We ran DFT-PBEsol on MnAlB in C2/m and found that its density of states within about 0.2 eV of the Fermi level is 0.228 states/eV per atom, its shear modulus (Hill average) is 134.2 GPa, its Young's modulus (Hill average) is 328.0 GPa, its Poisson's ratio (Hill average) is 0.222, its longitudinal speed of sound in a polycrystal is 8.648 km/s and its transverse speed of sound in a polycrystal is 5.170 km/s.

When Sc2SbS in R-3m is calculated with DFT-HSE06, the density of states within about 0.2 eV of the Fermi level is 0.375 states/eV per atom, the mean Fermi velocity is 5.806 10⁵ m/s, the shear modulus (Hill average) is 54.63 GPa, the Young's modulus (Hill average) is 135.1 GPa, the elastic constant C11 is 146.6 GPa and the elastic constant C12 is 39.21 GPa.

When TiTa₃ in Fm3̄m is calculated with DFT-HSE06, the density of states within about 0.2 eV of the Fermi level is 1.331 states/eV per atom and the mean Fermi velocity is 4.832 10⁵ m/s.

When HfTa₂NiSi₄ in Pmm2 (at p = 3 GPa) is calculated with DFT-r2SCAN, the density of states within about 0.2 eV of the Fermi level is 0.324 states/eV per atom.

We ran SCAN+rVV10 on MgTi₃Ru₄ in R3̄m (+2% (0001) biaxial strain, out-of-plane dimension fixed) and found that its density of states within about 0.2 eV of the Fermi level is 0.690 states/eV per atom.

We ran DFT-HSE06 on MgLuCu₂ in Fm3̄m and found that its density of states within about 0.2 eV of the Fermi level is 0.629 states/eV per atom and its mean Fermi velocity is 6.280 10⁵ m/s.

When Sr₂Cu₃O₅ in Cmmm (+1.6% strain along the [100] axis, no transverse cell relaxation) is calculated with DFT-HSE06, the density of states within about 0.2 eV of the Fermi level is 0.258 states/eV per atom, the energy relative to the unstrained cell is 2.725 meV/atom and the uniaxial stress, positive in tension is 3.942 GPa.

When TiVMoN3 in P3m1 is calculated with WC, the density of states within about 0.2 eV of the Fermi level is 0.511 states/eV per atom.

When Nb₆CoPt in Pm3̄ is calculated with DFT-HSE06, the density of states within about 0.2 eV of the Fermi level is 0.461 states/eV per atom, the spin polarisation near the Fermi level is 4.43 % and the largest spin moment on one atom is 2.061 μB.

When Ti4SnSb in P-6m2 is calculated with LDA+SOC, the density of states within about 0.2 eV of the Fermi level is 1.181 states/eV per atom.

When Hf5Zn4Al in P4/mmm is calculated with DFT (LDA), the density of states within about 0.2 eV of the Fermi level is 0.512 states/eV per atom.

We ran mBEEF on ScTa₂Ga₄ in I4/mmm (under biaxial strain of +0.75% in the (001) plane) and found that its density of states within about 0.2 eV of the Fermi level is 0.376 states/eV per atom.

We ran DFT (LDA) on WRe₂S₂Se₄ in P3m1 and found that its density of states within about 0.2 eV of the Fermi level is 0.627 states/eV per atom.

When AsP in C2/m is calculated with DFT-PBEsol, the density of states within about 0.2 eV of the Fermi level is 0.108 states/eV per atom, the shear modulus (Hill average) is 47.49 GPa, the Young's modulus (Hill average) is 112.7 GPa, the Poisson's ratio (Hill average) is 0.187, the longitudinal speed of sound in a polycrystal is 5.059 km/s and the transverse speed of sound in a polycrystal is 3.139 km/s.

When Mn₃FeB₃C in Pm (under biaxial strain of +1.6% in the (001) plane) is calculated with HISS, the density of states within about 0.2 eV of the Fermi level is 0.185 states/eV per atom, the spin polarisation near the Fermi level is -7.12 % and the largest spin moment on one atom is 3.152 μB.

When B8 aluminum arsenide (uniaxial strain ∥ [0001]: -2%) is calculated with DFT-r2SCAN, the density of states within about 0.2 eV of the Fermi level is 0.115 states/eV per atom, the energy relative to the unstrained cell is 3.546 meV/atom and the uniaxial stress, positive in tension is -3.420 GPa.

We ran DFT-PBEsol on Co₃Ni in I4/mmm (+2% strain along the [110] axis, no transverse cell relaxation) and found that its density of states within about 0.2 eV of the Fermi level is 1.024 states/eV per atom, its spin polarisation near the Fermi level is -72.03 %, its largest spin moment on one atom is 1.713 μB, its energy relative to the unstrained cell is 5.013 meV/atom and its uniaxial stress, positive in tension is 7.965 GPa.

We ran DFT-PBEsol on SrCu₂GeSb₂ in P3̄m1 and found that its density of states within about 0.2 eV of the Fermi level is 0.138 states/eV per atom, its shear modulus (Hill average) is 19.65 GPa, its Young's modulus (Hill average) is 53.09 GPa, its elastic constant C11 is 108.3 GPa, its elastic constant C12 is 65.37 GPa and its elastic constant C13 is 39.10 GPa.

We ran r2SCAN+D3(BJ) on AsS2 in R-3m and found that its density of states within about 0.2 eV of the Fermi level is 0.526 states/eV per atom.

We ran DFT-r2SCAN on CoPtGeSi in Pmc21 (+5.4% shear strain between [001] and [100]) and found that its density of states within about 0.2 eV of the Fermi level is 0.204 states/eV per atom, its energy relative to the unstrained cell is 13.40 meV/atom and its shear stress is 5.750 GPa.

We ran BEEF-vdW on NbW2S2Se4 in P3m1 and found that its density of states within about 0.2 eV of the Fermi level is 0.426 states/eV per atom.

We ran DFT-HSE06 on Au₂CuIn in P4/mmm and found that its density of states within about 0.2 eV of the Fermi level is 0.229 states/eV per atom and its mean Fermi velocity is 13.60 10⁵ m/s.

We ran DFT-PBEsol on Nb₄Mo₃Ni₂ in P3̄m1 and found that its density of states within about 0.2 eV of the Fermi level is 1.109 states/eV per atom.

When Mg₄AgAl₃ in P4/mmm is calculated with HSEsol+SOC, the density of states within about 0.2 eV of the Fermi level is 0.292 states/eV per atom.